Computed values

Compound, Symmetry, Case, Functional, Remark, Result
VNbO4, Cmmm, -, revPBE, -, density of states N(E) averaged over approximately E_F ± 0.2 eV 0.540 states/eV per atom; DOS spin polarization near E_F 82.94 %; maximum local spin moment 1.492 μB
CdSnPSb, R3m, on the lattice of CdGePSb, RPBE, -, density of states N(E) averaged over approximately E_F ± 0.2 eV 0.393 states/eV per atom; ⟨v_F⟩ 4.243 10⁵ m/s
MgFeO3, R-3, -, rev-vdW-DF2, "doubtful: the average over energy may be far from the value at the Fermi level itself, and can even change the other way", density of states N(E) averaged over approximately E_F ± 0.2 eV 0.575 states/eV per atom
SrCaMn2Bi4, No. 99, +2.4% uniaxial strain along [100], PBEsol, not the ground state; doubtful, density of states N(E) averaged over approximately E_F ± 0.2 eV 0.693 states/eV per atom
HfVMn, No. 74, -, LAK, -, density of states N(E) averaged over approximately E_F ± 0.2 eV 0.507 states/eV per atom
AlCu, No. 221, -, r2SCAN, -, density of states N(E) averaged over approximately E_F ± 0.2 eV 0.287 states/eV per atom; ⟨v_F⟩ 9.123 10⁵ m/s; energy per atom referenced to the C2/m structure 66.39 meV/atom
HfNbS4, -, "freestanding sheet, +1.2% uniaxial strain along a shortest lattice vector", PBEsol, -, density of states N(E) averaged over approximately E_F ± 0.2 eV 0.372 states/eV per atom; energy difference ΔE with respect to the unstrained lattice 1.166 meV/atom; uniaxial stress as force per unit width (positive for tension) 1.024 N/m
SrSnS3, No. 38, -, PBE, -, density of states N(E) averaged over approximately E_F ± 0.2 eV 0.253 states/eV per atom
Pb2ZrNbO6, No. 123, -, AM05, -, density of states N(E) averaged over approximately E_F ± 0.2 eV 0.443 states/eV per atom
ThGa2, No. 191, -1.5% biaxial strain in the (0001) plane, r2SCAN, -, density of states N(E) averaged over approximately E_F ± 0.2 eV 0.248 states/eV per atom; ⟨v_F⟩ 5.166 10⁵ m/s; energy difference ΔE with respect to the unstrained lattice 5.909 meV/atom; average of the two in-plane principal stresses (tension taken as positive) -3.022 GPa
Al4TeSeS2, No. 42, -, r2SCAN, -, density of states N(E) averaged over approximately E_F ± 0.2 eV 0.074 states/eV per atom
HfZrTiN3, No. 156, "+3% biaxial strain in the (0001) plane, other dimensions held", PBEsol, -, density of states N(E) averaged over approximately E_F ± 0.2 eV 0.364 states/eV per atom; energy difference ΔE with respect to the unstrained lattice 35.30 meV/atom; average of the two in-plane principal stresses (tension taken as positive) 16.68 GPa
ordered CuSe0.25Te0.75, No. 187, -, PBE, -, density of states N(E) averaged over approximately E_F ± 0.2 eV 0.418 states/eV per atom
ZnSc2S4, -, freestanding sheet, PW91, doubtful, density of states N(E) averaged over approximately E_F ± 0.2 eV 0.316 states/eV per atom
cubic TaC, -, -1% uniaxial strain along [111], PBEsol, -, "density of states N(E) averaged over approximately E_F ± 0.2 eV 0.309 states/eV per atom; ⟨v_F⟩ 9.623 10⁵ m/s; energy difference ΔE with respect to the unstrained lattice 1.489 meV/atom; uniaxial stress (+ tensile, − compressive) -4.339 GPa"
AuC6, No. 191, at 6 GPa, PBEsol, -, density of states N(E) averaged over approximately E_F ± 0.2 eV 0.130 states/eV per atom